Calculated properties

Formula; Symmetry; Method; Volumetric enthalpy of fusion (based on cold-crystal density) [kJ/cm³]
Zr5CuSn3; P63/mcm; PET-MAD corrected by r2SCAN; 2.88